{"compound": "SrCaNI", "space_group": "P-3m1, trigonal", "system": "biaxially strained by -1% in the (0001) plane", "method": "vdW-DF-cx", "computed Eg (direct) [eV]": 2.024}
{"compound": "GeSi7", "space_group": "Pmm2", "system": "+2% uniaxial strain along [001]", "method": "GFN1-xTB (tight binding)", "computed Eg (direct) [eV]": 0.576}
{"compound": "Ba₂InO₃Cl", "space_group": "P4/nmm, tetragonal", "method": "hybrid DFT (HSE06)", "computed Eg (direct) [eV]": 4.100}
{"compound": "Na2LiTlI4", "space_group": "Cmmm", "system": "-0.5% biaxial strain in the (010) plane", "method": "RS-DDH", "computed Eg (direct) [eV]": 4.741}